Calculated properties

Formula & Symmetry & System & Functional & Result \\
\hline
InGaNAs & R3m & - & PET-MAD-S 1.6 (machine-learned potential) & formation energy -0.22 eV/atom \\
K$_3$Cl$_2$Br & Immm & (001) surface, slab thickness = 13.8 Å & PBE+D3(BJ) & ionization potential 5.26 eV \\
rhombohedral ordered In$_{0.25}$Ga$_{0.25}$Al$_{0.5}$P & #160 & (11-20) slab, d$_{slab}$ = 5.9 Å & HSE06+D3(BJ) & electron affinity 4.80 eV \\
CoCuAl2 & P4/mmm & - & GGA-PBEsol & density of states within about 0.2 eV of the Fermi level 0.475 states/eV per atom; mean Fermi velocity 4.436 10⁵ m/s; largest spin moment on one atom 0.002 μB; shear modulus (Hill average) 75.89 GPa; Young's modulus (Hill average) 196.2 GPa; elastic constant C11 225.0 GPa \\